DFT results

TaNbP2 (P-6m2, No. 187), (11-20)-oriented surface, 8.3 Å slab | PBE | E_vac − EF 4.12 eV
Co2NiCu3 (P-3m1, No. 164) | PBEsol | DOS within ~0.4 eV of EF 0.866 states/eV per atom | DOS spin polarization near EF -60.16 % | maximum local spin moment 1.673 Bohr magnetons
Ti2CuAl (Pmmm), (110) surface, 4.6 Å film | PBEsol (remark: doubtful: the cells may differ in a second way, such as a distortion that only some of them made, so their differences needn't come from the stated change) | specific surface energy 1.91 J m-2
AlCo (P-6m2, No. 187), (11-20)-oriented surface, 5.4 Å slab | PBEsol | DOS within ~0.2 eV of EF 0.931 states/eV per atom | DOS spin polarization near EF -38.19 % | maximum local spin moment 0.981 Bohr magnetons